Computed values

Q: What does HSE06 on r2SCAN+rVV10 geometries give for HfO2:(V,N) in the polar Pca2₁ phase, 6.25% cation-site V and 3.12% anion-site N (unstressed, one Hf30V2O62N2 SQS, uniform polarization inversion, SA-type oxygen displacement across the cation planes, Pbcm structure on the path) (remark: not checked against measurements)?
A: The barrier height for polarization switching is 181.1 meV per formula unit.